Computed values

Calculations on a (301)-oriented Ga$_{4}$Mg$_{2}$Zn surface in I4/mmm, #139 with r2SCAN meta-GGA yield an electron work function of 4.05 eV.
Calculations on SeSiTi in P4/nmm, #129 with r2SCAN meta-GGA yield a formation enthalpy of -0.94 eV atom⁻¹.
Calculations on AlZn$_{3}$ in P4/mmm, #123 with r2SCAN meta-GGA yield an intrinsic resistivity at 300 K of 4.4 μΩ·cm.
Calculations on a (102)-oriented B$_{2}$Mn$_{5}$Si surface in I4/mcm, #140 with r2SCAN meta-GGA yield an electron work function of 4.37 eV.
Calculations on Cu$_{4}$HfSi$_{2}$ in P4$_{2}$/mnm, #136 with the bands' velocities (r²SCAN, with PBEsol's spin-orbit correction) yield a r2SCAN plasma energy including any spin-orbit correction of 4.19 eV.
With DFT (PBEsol), we obtain for InPb$_{5}$Te$_{4}$ in I4/mmm, #139 a volume per atom of 32.7 Å³ per atom.
With r²SCAN+rVV10, we obtain for a (20$\bar{1}$)-oriented Ge$_{2}$N$_{2}$Sr$_{3}$ surface in P2$_{1}$/m, #11 an E$_{surf}$ of 0.84 J m-2.
With strained cells' levels (r²SCAN, without spin-orbit coupling), we obtain for GeO$_{4}$Si in P2/c, #13 (temperature: 300, bands: hse06, carriers: electrons, doping: 19) an electron deformation potential of 14.9 eV.